When Ru(CO)5 adsorbed on Al-terminated RuAl(100) precovered with 3.1 CH3CH(CH2)CH3 per nm² (1.61 nm² cell) is calculated with rev-vdW-DF2 (remark: this method missed its lab check on clean surfaces), the adsorption energy (negative if bound) is -1.71 eV and the change in adsorption energy from the clean surface (positive if weaker) is 0.47 eV.
We ran r2SCAN+rVV10 on the reaction O-AlEt2* + H2O2 → O-AlEt(OOH)* + C2H6 (co-reactant's ligand exchange; following O-H* + AlEt3 → O-AlEt2* + C2H6; the grafted Al is bonded to one O and one OH of the surface) on SiO2(101) (α-cristobalite, 4.9 single silanols/nm²) (1.63 nm² surface cell) (remark: charges from the smooth valence density) and found that its Bader charge of the reacting Al atom at the transition state is 2.38 e and its Bader charge of the reacting C atom at the transition state is -0.61 e.
We ran PBEsol on HSE06 geometries on the zinc-copper pair (Zn_Al–Cu_i) in sapphire (alumina) (charge +1, spin 1/2, about C1 symmetry, nucleus: Zn with 6 O at 1.93 to 2.13 Å and 1 Cu at 2.18 Å, part of the defect, 2.18 Å from the atom with the most spin) (remark: the isotropic part lacks core polarization) and found that its isotropic ⁶⁷Zn hyperfine coupling a is -6.15 MHz and its axial ⁶⁷Zn hyperfine coupling b (A∥ = a + 2b) is 0.28 MHz.
We ran r²SCAN on the P-4m2 phase of InAlP2 with germanium substituted for 3.12% of its indium atoms (3.4×10²⁰ dopants per cm³) (chemically ordered alloy, ordered neutral dopants, lattice constants fixed at pristine r2SCAN values, dopant site symmetry -42m) (remark: not checked against measurements) and found that its mean nearest-neighbor distance of Ge is 2.456 Å, its displacement of Ge from the lattice site is 0.00 Å, its magnetic moment per dopant is 0.72 μB and its mean nearest-neighbor distance of the replaced atom in the undoped host is 2.538 Å.
When H on O's site in a stack of amorphous HfO2 between TiN(001) electrodes (1.8 Å from the electrode's outer plane at interface 1, at a site bonded to 2 Hf + 1 Ti, 8.6×10¹³ per cm²) is calculated with LAK (remark: one site in one model), the number of Bader electrons that the electrode gains from the defect is 0.49 and the Bader charge of the H atom is -0.67 e.
When Hf on Ge's site in alpha-GeSe (space group Pnma) is calculated with HSE06 (remark: spin-orbit coupling matters here, and is left out; a less sure level; less sure for a partly filled d or f shell), the transition level below conduction band (+1/0) is 0.18 eV.
When initially bare Ta(110), after adsorbing 13.0 Cl per nm² (0.92 nm² cell) is calculated with r2SCAN+rVV10, the mean Bader charge (added Cl bonded to 3 Ta) is -0.64 e and the mean Cl-Ta bond length (added Cl bonded to 3 Ta) is 2.513 Å.
We ran optB88-vdW//rev-vdW-DF2 on the surface reaction CH3CH2OH* → CH2CH2OH* + H* on the (111) face of iridium at an initial methylcyclopentadienyl (MeCp) coverage of 1.9 nm⁻² (1.61 nm² surface supercell) (remark: the same calculation in rev-vdW-DF2 missed its lab check on clean surfaces' barriers; it binds differently on the clean surface; the clean surface's cell may differ in width) and found that its energy of the transition state less that on the clean surface, both relative to the gas is 0.32 eV.
When gold diffusion by exchange with a vacancy in niobium trialuminide (NbAl3) (space group I4/mmm) (Al-site species + V_Al pair, chemical-potential range cut off by elemental precipitation or spontaneous vacancies, stability against other compounds not imposed) is calculated with RPBE on r2SCAN geometries (remark: the same calculation in r2SCAN missed its lab check; diffusion in real samples may be far faster), the activation energy of diffusion with equilibrium vacancies (Nb-rich) is 3.12 eV and the activation energy of diffusion with equilibrium vacancies (Al-rich) is 3.68 eV.
When a Ga atom (neighbours O at 1.90, 1.95, 1.95 and 2.01 Å; H at 1.59 Å; nearest metal Ga at 2.92 Å; 1.59 Å from the defect) at interstitial H (charge -1; as H on metal; nearest metals Ga at 1.6 Å, Zn at 2.5 Å, Zn at 3.0 Å, Zn at 3.1 Å and Zn at 3.2 Å) in gallium zinc oxide (amorphous, 2 Ga per 1 Zn) is calculated with LAK on r2SCAN geometries (remark: such values missed their lab check; a learned potential made the glass; usually not the lowest form at this charge), the quadrupole coupling C_Q of ⁷¹Ga is 16.6 MHz and the field-gradient asymmetry η is 0.51.
We ran r²SCAN on N on O's site next to Zr on La's site in hexagonal La2O3 (space group P-3m1) (charge -2, at a 6-fold site of O, Cs symmetry, local vibrational mode: the only one, mainly a stretch of Zr-N) (remark: its lab check passed, but had no case like this) and found that its isotope shift of the harmonic wavenumber (¹⁵N in place of ¹⁴N at the defect's N) is -4.5 cm-1.
When F on O's site next to Zn on Ga's site in β-Ga2O3 (space group C2/m) (charge +1, spin 1/2, on the Ga site with 4 O at a mean 1.84 Å and the O site with 3 Ga at a mean 1.91 Å, about C1 symmetry, nucleus: F with 1 Zn at 2.02 Å and 2 Ga at 2.07 to 2.10 Å, part of the defect, 3.1 Å from the atom with the most spin) is calculated with PBEsol on HSE06 geometries, the net spin on the atom (in its Voronoi cell) is 0.001 electrons.